## Mg₂Ge₂Se₂STe₃ (Cm)
r²SCAN+rVV10 results
remark: doubtful: it includes the strain energy of another functional's geometry
energy relative to the composition-weighted average of Mg₂Ge₂Se₃Te₃ and Mg₂Ge₂S₃Te₃ in their Cm forms: -9.389 meV atom⁻¹